With HSE06 on r2SCAN geometries, we obtain for a Zn atom (bonded to 4 O; 2.96 Å from the defect) at interstitial H (charge +1; as a hydroxyl; nearest metals In at 2.6 Å, In at 2.7 Å, Zn at 2.8 Å, Zn at 3.0 Å and In at 3.1 Å) in low-density a-InGaZnO4 (ρ = 5.53 g/cm³) (remark: such values missed their lab check; a learned potential made the glass) a zinc-67 quadrupolar coupling C_Q of -25.2 MHz.

With LDA + Kubo-Greenwood on PBEsol geometries, we obtain for randomly placed H atoms on N sites in Mo2N (I41/amd) (12.0 per 100 lattice sites, or 36% of the N sites, atoms at rest, averaged over directions) (remark: not checked against measurements; the perfect host distorts too; even the perfect host changes shape in PBEsol, so it may not keep this structure) a ρ_res of 70.3 micro-ohm cm and a residual resistivity per unit defect concentration of 5.9 μΩ cm per % of sites.

Calculations on the bond-breaking step that turns adsorbed Al(CH3)Cl2 into adsorbed Al(CH3)Cl plus chlorine adatom on Al/Rh-terminated RhAl(110) with optB88-vdW//rev-vdW-DF2 (remark: this method puts whole depositions too far uphill) yield an energy of reaction with all species adsorbed separately of -0.06 eV.

Calculations on Ga on In's site in zinc-blende InP (F-43m) (neutral) with PBEsol (partly with r2SCAN force constants) + T-matrix (remark: not checked against measurements) yield a frequency of resonant phonon scattering of 2.8 THz.

Calculations on an O atom (neighbours Ga at 1.85 Å (which has 3 O), Ga at 1.91 Å (5 O), Ga at 1.95 Å (5 O); 2.91 Å from the defect) at an O vacancy (charge +1; the missing O was bonded to 3 Ga; nearest metals Ga at 1.7 Å, Ga at 2.0 Å, Ga at 2.3 Å, Ga at 3.1 Å and Ga at 3.6 Å) in Ga2O3 (amorphous) with LAK on r2SCAN geometries (remark: not checked against measurements; a learned potential made the glass; this form is never the stable one in HSE06) yield a Fermi contact coupling A_iso of ¹⁷O of -53.5 MHz, a ¹⁷O hyperfine coupling Axx (smallest-magnitude principal value) of -42.1 MHz, a principal ¹⁷O hyperfine coupling constant of intermediate magnitude of -42.1 MHz and a largest-magnitude principal value of the ¹⁷O hyperfine tensor of -76.5 MHz.

With hybrid DFT (HSE06), we obtain for tetragonal (P42/nmc) ZrO2 with La on 12.5% of the cation sites and Nb on 12.5% of the cation sites (stress-free, one quasi-random Zr24La4Nb4O64 cell) (remark: not checked against measurements; the tetragonal cell is distorted, and is tetragonal only on average) a calculated VBM–CBM gap (counting any defect levels) of 4.92 eV.

Calculations on the reaction HfCl3* → HfCl2* + Cl* (further dissociation; following HfCl4 → HfCl3* + Cl*; the grafted Hf is bonded to two Si of the surface) on bare p(2×2) reconstruction of Si(100), dimers buckled (cell cross-section 1.18 nm² parallel to the surface) with rev-vdW-DF2//r2SCAN+rVV10 (remark: not checked against measurements) yield a reaction energy of -0.14 eV and a reaction energy for forming the product at the most favorable site found of -0.29 eV.

With RPBE//r2SCAN+rVV10, we obtain for the etch step *TiBr + *Br → TiBr2(g) (the Ti is an adatom, and takes Br from the terrace) on Ti(0001) with 3.4 Br per nm² on its terrace (1.19 nm² cell) (remark: not checked against measurements; a higher saddle may lie on the way; its electronic state is in doubt; r2SCAN+rVV10's magnetism here may be an artefact) an activation energy Ea of 0.07 eV and an activation energy of the reverse reaction, measured from the adsorbed products of 0.16 eV.

With ωB97X-D3(BJ), we obtain for gaseous TeO(OH)⁻ (singlet, anion of: hydroxooxotellurium) a shortest center-to-ligand Te-O distance of 1.849 Å, a max. central atom-ligand distance d(Te-O) of 2.032 Å and an O–Te–O interatomic angle of 103 deg.

With rev-vdW-DF2//r2SCAN+rVV10, we obtain for the reaction pyrrole → C4H4N* + H* (by C-H scission, with the H going to the surface's N) on pristine TiN(100) (cell footprint 1.16 nm²) (remark: not checked against measurements; its electronic state is in doubt) a reaction energy from the separated reactants to the adsorbed products of 0.47 eV.

With ωB97M-V//ωB97X-D3(BJ), we obtain for the gas-phase reaction MoO2Br2 + Si(OCH3)(OSiH3)3 → MoO(OSi(OSiH3)3)(CH3O)Br2 (second reactant: a molecular model of a methoxy group; surface modeled: silica) (remark: not checked against measurements) a ΔrH(298 K) of -56.5 kJ mol⁻¹, a reaction Gibbs free energy (T = 100 °C, p = 1 bar) of 26.8 kJ mol⁻¹, a reaction Gibbs free energy (T = 200 °C, p = 1 bar) of 48.9 kJ mol⁻¹, a reaction Gibbs free energy (T = 300 °C, p = 1 bar) of 70.6 kJ mol⁻¹ and a reaction Gibbs free energy (T = 400 °C, p = 1 bar) of 92.0 kJ mol⁻¹.

With LAK with a full core hole on r2SCAN geometries, we obtain for an O atom (neighbours In at 2.06 Å (which has 5 O), In at 2.08 Å (6 O), In at 2.10 Å (6 O)) in amorphous phase of In-Ga-Zn-O with 3:1:2 cation stoichiometry (quenched sample #4, defects: none, rearranged to lower energy, broadening: 1 eV, energy calibration: measured ZnO peak) (remark: not checked against measurements; a learned potential made the glass) an O K-edge XANES peak height (absolute cross section, peak 1 of 3) of 0.80 Mb, an absolute height of the 2nd of 3 peaks in the oxygen K-edge absorption spectrum of 0.92 Mb and a σ_abs at the 3rd of 3 O K-edge peaks of 0.30 Mb.